First-principles data

Crystal & System & Method & Remark & Result \\
\hline
amorphous indium gallium oxide with an atomic In:Ga ratio of 3:1 & O atom (neighbours In at 2.06 Å (which has 5 O), In at 2.09 Å (4 O), In at 2.14 Å (6 O); 3.53 Å from the defect) at an O vacancy (charge +2; the missing O was bonded to 3 In; nearest metals In at 2.5 Å, In at 2.6 Å, In at 2.9 Å, Ga at 3.1 Å and In at 3.2 Å) & LAK ΔSCF on r2SCAN geometries & not checked against measurements; a learned potential made the glass; includes a lasting rearrangement of the glass; without the cell's charged background, about 0.2 eV higher per unit of positive charge & O 1s chemical shift in binding energy, referenced to the average of all O sites in the defect-free film 0.32 eV \\
amorphous gallium zinc oxide with an atomic Ga:Zn ratio of 2:1 & O atom (neighbours Ga at 1.92 Å (which has 5 O), Ga at 1.94 Å (3 O), Zn at 2.02 Å (4 O), Zn at 2.08 Å (5 O); 2.94 Å from the defect) at an O vacancy holding two H (charge 0; as two H on metals; the missing O was bonded to 2 Ga and 2 Zn; nearest metals Ga at 2.2 Å, Ga at 2.4 Å, Zn at 2.5 Å, Zn at 2.6 Å and Ga at 3.6 Å) & r2SCAN ΔSCF & not checked against measurements; a learned potential made the glass & O 1s chemical shift in binding energy, referenced to the average of all O sites in the defect-free film -0.06 eV \\
non-crystalline Al2O3 on the (-201) plane of beta-phase Ga2O3 & O atom (bonded to 3 Al at 1.80 to 1.88 Å; 2.5 Å from the defect's centre; 1.9 Å into the amorphous Al2O3 from the interface) at an O vacancy (charge 0; 1.0 Å into the amorphous Al2O3 from the interface) in a stack & HSE06 ΔSCF & atoms' shifts narrowly missed their lab check; one small model of the interface; the glass has partly ordered & O 1s BE shift vs. the same atom without the defect 0.05 eV \\
monoclinic gallium(III) oxide & Li–Ca complex (Li_Ga–Ca_Ga), charge -1, on the Ga site with 4 O at 1.84 to 1.87 Å and the Ga site with 6 O at 1.94 to 2.07 Å, atom: O with 1 O at 1.50 Å, 1 Li at 1.92 Å, 1 Ga at 2.01 Å and 1 Ca at 2.36 Å, 1.9 Å from the defect & HSE06 ΔSCF on r2SCAN geometries & such values missed their lab check & O 1s binding energy shift with respect to the corresponding site in the pristine bulk 1.35 eV; ΔE_B(O 1s) relative to the perfect-crystal O site average 1.12 eV \\
amorphous indium gallium oxide with an atomic In:Ga ratio of 2:1 & O atom (neighbours Ga at 1.85 Å (which has 4 O), In at 2.14 Å (5 O), In at 2.32 Å (6 O), In at 2.33 Å (6 O)), defect-free quenched configuration #6 & r2SCAN ΔSCF & not checked against measurements; a learned potential made the glass & O 1s chemical shift in binding energy, referenced to the average of all O sites in the defect-free film 0.17 eV \\
In-Ga-Zn oxide (amorphous, 2:1:3 metal atomic ratio) & O atom (neighbours Ga at 1.84 Å (which has 4 O), In at 2.13 Å (5 O), In at 2.15 Å (5 O); 2.36 Å from the defect) at an O vacancy (charge 0; the missing O was bonded to 1 In, 1 Ga and 2 Zn; nearest metals Zn at 1.6 Å, Zn at 1.6 Å, In at 2.0 Å, Ga at 2.3 Å and Zn at 3.3 Å) & r2SCAN ΔSCF & not checked against measurements; a learned potential made the glass & O 1s chemical shift in binding energy, referenced to the average of all O sites in the defect-free film 0.17 eV \\
hydroxylated anatase TiO2(001) surface (4.7 terminal OH/nm²) & O atom (in C4H11O3Ti; bonded to H and Ti; accepting an H bond from O, donating an H bond to O) of the adsorbed product of the step O-Ti(OEt)3* + H2O → O-Ti(OH)(OEt)2* + EtOH (earlier: Ti(OEt)4 monomer binds at O-H and loses OEt as EtOH), θ = 0.78 nm⁻² & HSE06 ΔSCF on r2SCAN+rVV10 geometries & not checked against measurements; the real surface's full reconstruction is left out; the product may have lower forms & O 1s binding energy shift relative to O bonded to 2 H in gas-phase H2O -3.36 eV \\
4H-SiC slab with SiO2-covered polar surfaces & O atom (bonded to 2 Si at 1.60 to 1.76 Å with an angle of 116°; 2.9 Å from the defect's centre; 0.4 Å into the amorphous SiO2 from the interface at the C face (000-1) of 4H-SiC) at a Si vacancy (charge -1; spin moment 1 μB; 1.4 Å into the 4H-SiC from the interface at the C face (000-1) of 4H-SiC) in a stack & HSE06 ΔSCF & atoms' shifts narrowly missed their lab check; one small model of the interface; the mean of any spin-split line; atoms move off their sites & O 1s BE shift vs. the same atom without the defect -1.92 eV \\
amorphous InGaZnO4 & O atom (of a hydroxyl; neighbours Ga at 1.91 Å (which has 4 O), Ga at 2.12 Å (5 O); H at 0.967 Å; 0.97 Å from the defect) at interstitial H (charge -1; as a hydroxyl; nearest metals Ga at 2.6 Å, Ga at 2.7 Å, In at 2.9 Å, Ga at 3.0 Å and Ga at 3.4 Å) & r2SCAN ΔSCF & a learned potential made the glass; metals trap two of the electrons, and in HSE06 such forms are almost never as stable as charge +1; includes a lasting rearrangement of the glass; without the cell's charged background, about 0.2 eV higher per unit of positive charge & O 1s chemical shift in binding energy, referenced to the average of all O sites in the defect-free film 1.32 eV \\
HfO2 on SiO2/Si(001) & O atom (bonded to 1 Si at 1.67 Å and 2 Hf at 2.11 to 2.27 Å; 4.7 Å from the defect's centre; 0.4 Å into the amorphous SiO2 from the SiO2/HfO2 interface nearest the channel's upper face) at an O vacancy (charge +2; 0.5 Å into the amorphous SiO2 from the SiO2/HfO2 interface nearest the channel's upper face) in a stack & HSE06 ΔSCF & atoms' shifts narrowly missed their lab check; one small model of the interface; includes a wider rearrangement of the stack; the defect has rebonded away from its first site; a final state kept from drawing electrons into an empty level; not converged with the cell's size & O 1s BE shift vs. the same atom without the defect 1.35 eV \\
monoclinic hafnia & H–Nb complex (H_i–Nb_Hf), charge 0, atom: O with 1 Nb at 1.96 Å and 2 Hf at 2.09 to 2.18 Å, 2.0 Å from the defect & PBEsol ΔSCF on r2SCAN geometries & such values missed their lab check & O 1s binding energy shift with respect to the corresponding site in the pristine bulk 0.28 eV; ΔE_B(O 1s) relative to the perfect-crystal O site average 0.04 eV \\
In-Ga-Zn oxide (amorphous, 5:1:6 metal atomic ratio) & O atom (of a hydroxyl; neighbours Zn at 2.02 Å (which has 4 O), In at 2.12 Å (5 O), In at 2.37 Å (6 O); H at 0.972 Å; 0.97 Å from the defect) at two interstitial H from a split H2 (charge 0; as one H on metal and a hydroxyl; the metals nearest to either H are Zn at 1.7 Å, Zn at 1.8 Å, In at 2.7 Å, Zn at 2.7 Å and Zn at 2.7 Å) & r2SCAN ΔSCF & a learned potential made the glass & O 1s chemical shift in binding energy, referenced to the average of all O sites in the defect-free film 1.97 eV \\
amorphous Si2N2O surface bearing 1.7 NH2, 3.4 OH and 3.4 NH nm⁻² & O atom (bonded to C and Hf; accepting an H bond from N; one of 4 alike) of intact adsorbed Hf(OMe)4, θ = 0.85 nm⁻² & r2SCAN ΔSCF on r2SCAN+rVV10 geometries & not checked against measurements; one small patch, and a learned potential made the glass; the surface is metastable, as it has a lower form & O 1s BE shift (ref. O bound to C and Hf in Hf(OMe)4 vapor) -0.64 eV; initial-state part of the O 1s shift (relative to O bonded to C and Hf in gaseous Hf(OMe)4) 0.31 eV; final-state (screening) part of the O 1s shift (relative to O bonded to C and Hf in gaseous Hf(OMe)4) -0.95 eV \\
GaN(0001)–Al2O3 interface structure & O atom (bonded to 1 H at 0.98 Å, 2 Al at 1.97 to 2.08 Å and 1 Ga at 1.98 Å; bonded to the added H; 0.8 Å into the amorphous Al2O3 from the interface at the Ga face (0001) of GaN) at an O vacancy with added 2 H (charge +2; 0.9 Å into the amorphous Al2O3 from the interface at the Ga face (0001) of GaN) in a stack & r2SCAN ΔSCF on HSE06 geometries & atoms' shifts narrowly missed their lab check; one small model of the interface; the glass has partly ordered & O 1s BE shift vs. the same atom without the defect 3.39 eV \\
a-HfO2/a-InGaZn4O7 stack & O atom (bonded to 1 H at 0.96 Å, 2 Zn at 2.10 to 2.14 Å and 1 In at 2.28 Å; bonded to the added H; 2.5 Å into the amorphous InGaZn4O7 from the interface) at an O vacancy with added 2 H (charge +4; 1.0 Å into the amorphous InGaZn4O7 from the interface) in a stack & PBEsol ΔSCF on HSE06 geometries & atoms' shifts narrowly missed their lab check; one small model of the interface; includes a wider rearrangement of the stack; the passivant doesn't stay bonded at the defect & O 1s core-level shift with respect to the mean binding energy in the interior of a-InGaZn4O7 without the defect 1.89 eV; initial-state contribution to the O 1s core-level shift relative to the mean line position inside defect-free amorphous InGaZn4O7 1.22 eV; ΔBE(O 1s), final-state component, w.r.t. avg. BE inside defect-free a-InGaZn4O7 0.67 eV \\
amorphous Al2O3 on amorphous SiO2 & O atom (bonded to 3 Al at 1.75 to 1.82 Å; 3.5 Å from the defect's centre; 3.4 Å into the amorphous Al2O3 from the interface) at an O vacancy with added 2 H (charge +2; 0.4 Å into the amorphous Al2O3 from the interface) in a stack & HSE06 ΔSCF & atoms' shifts narrowly missed their lab check; one small model of the interface; includes a wider rearrangement of the stack & O 1s core-level shift with respect to the mean binding energy in the interior of a-Al2O3 without the defect 1.93 eV \\